Computed values

C₈H₁₂S₄ (space group P1̄) by HSE06+D3 (remark: doubtful) -> electron effective mass 2.44 mₑ
Ge₃S₂Se₂Sn (space group Pmm2) by TASK (remark: doubtful: the gap is so narrow that the bands may be inverted) -> electron effective mass 0.16 mₑ
InAl3PSb3 (space group Pmm2) by SOGGA11 (remark: doubtful: the gap is so narrow that the bands may be inverted) -> electron effective mass 0.12 mₑ
Au₂B₂S₂SeTe (space group C2) by PBEsol (remark: doubtful: the gap is so narrow that the bands may be inverted) -> electron effective mass 0.19 mₑ
Hg3Cd5S7Se (space group P3m1), on the lattice of Hg3Zn5S7Se by PBEsol (remark: doubtful: the gap is so narrow that the bands may be inverted) -> electron effective mass 0.05 mₑ
Br₂Cl₄CsMnTl (space group I4̄m2) by r2SCAN -> electron effective mass 0.76 mₑ
C₈H₈I₄ (space group P2₁/c), +3% [010] uniaxial strain by r2SCAN -> electron effective mass 1.85 mₑ
O₆PbSrTi₂ (space group P4/mmm), pressurized to 6 GPa by optB88-vdW -> electron effective mass 0.61 mₑ
As₄BeMgSi₂ (space group I4̄), biaxial ε∥ = -2%, (001) plane by mBEEF (remark: doubtful) -> electron effective mass 0.34 mₑ
Ba2TlSbO6 (space group R-3) by r2SCAN -> electron effective mass 0.34 mₑ
Ag₃FO₄S (space group P4̄3m), biaxial ε∥ = -3.6%, (001) plane by LDA -> electron effective mass 0.41 mₑ
SrBa2Te3 (space group P-3m1), on the lattice of SrPb2Te3 by LDA (VWN) -> electron effective mass 0.31 mₑ